First-principles data

crystal & space group & system & method & ionization energy [eV] \\
\hline
AgInTe₂(110) & I4̄2d, #122 & film thickness 9.3 Å & HSE06@PBE & 5.66 \\